Simulation summary

Task: estimate the DFT (PBE) result for HfGeSi₂O₈ (space group #6) (+1.5% equibiaxial strain in (010)).
Answer: hole mass (harmonic mean over directions) 1.734 m_e